First-principles data

Task: estimate the RPBE result for the Σ3 (112)[1-10] symmetric tilt grain boundary in bcc Mo (uniaxial strain along the GB normal at 0 K with no lateral strain, 20-site bicrystal supercell, shortest dimension 2.7 Å, 13 Å between GBs, E_cut = 450 eV, zero strain at the clean bicrystal length, positive in tension) (remark: not fully relaxed).
Answer: normal stress under 21.75% tensile strain 23.8 GPa, normal stress under 22.5% tensile strain 25.4 GPa and normal stress under 24% tensile strain 25.0 GPa

Q: What does GGA-PBEsol give for the Σ11 (113)[1-10] symmetric tilt grain boundary in fcc Cu (uniaxial strain along the GB normal at 0 K with no lateral strain, 22-site bicrystal supercell, shortest dimension 2.5 Å, 12 Å between GBs, E_cut = 450 eV, zero strain at the clean bicrystal length, positive in tension)?
A: The normal stress under 18% tensile strain is 22.2 GPa, the normal stress under 21% tensile strain is 23.4 GPa and the normal stress under 22.5% tensile strain is 23.7 GPa.

Q: What does r2SCAN meta-GGA give for interstitial B at the Σ7 (321)[-111] symmetric tilt grain boundary in bcc W (1 B/(0.38 nm² GB), tension ⊥ GB, T = 0 K, fixed lateral cell, 60-site bicrystal, min. width 5.5 Å, GB–GB distance 13 Å, ε vs. clean bicrystal length, tension > 0)?
A: The normal stress under 0% tensile strain is -4.0 GPa, the normal stress under 3% tensile strain is 9.0 GPa, the normal stress under 6% tensile strain is 19.5 GPa, the normal stress under 9% tensile strain is 27.8 GPa, the normal stress under 12% tensile strain is 34.0 GPa and the normal stress under 15% tensile strain is 37.5 GPa.